With r2SCAN, we obtain for Zn3GeO [Pm-3m] a volume of 14.4 Å³/atom.